First-principles data

monoclinic Zn₃Ni₄Mn₂(110) in C2/m, 9.9 Å film / HSEsol / computed band gap: 0.0 eV
tetragonal CoMn₃(110) in P4/mmm, 7.9 Å film / PBEsol+DMFT / computed band gap: 0.0 eV
tetragonal Zn₄Au₅Ge(110) in P4/mmm, 9.1 Å film / HISS / computed band gap: 0.0 eV
orthorhombic SnAg₂Ca(001) in Pmmn, 10.6 Å film / HISS / computed band gap: 0.0 eV
tetragonal AlIr₂W(110) in P4/mmm, 8.0 Å film / HSE06 / computed band gap: 0.0 eV
monoclinic Hg₂Cd₂SiGeSe₈ in C2 / r²SCAN / computed band gap: 1.3 eV
tetragonal CuPdHf in I4mm / HISS / computed band gap: 0.0 eV
lapieite (NiCuSbS₃), (010) surface, 11.1 Å film / r²SCAN / computed band gap: 0.3 eV
orthorhombic V₂TiC₂(010) in Immm, 4.0 Å film / HSE06 / computed band gap: 0.0 eV
tetragonal SrTe₃ in P4̄2₁m / HSE06 / computed band gap: 1.2 eV
rhombohedral AuCa₂O₂Cl in R3̄m / DD-RSH-CAM / computed band gap: 5.1 eV
TiSi in Cmmm, (010) surface, 10.3 Å film / PBEsol / computed band gap: 0.0 eV; vs expt.: bulk TiSi (Pnma): band gap = 0 eV (metallic, no gap)
Ra2PdO3 in Immm / HSE06 / computed band gap: 1.5 eV
rhombohedral PbZnF₆(101̄0) in R3̄, 7.6 Å film / PBEsol / computed band gap: 0.7 eV
rhombohedral Ga₂Fe₃ in R3̄m / HSE12 / computed band gap: 0.0 eV
IrPt in I41/amd, (001) surface, 7.8 Å film / LDA / computed band gap: 0.0 eV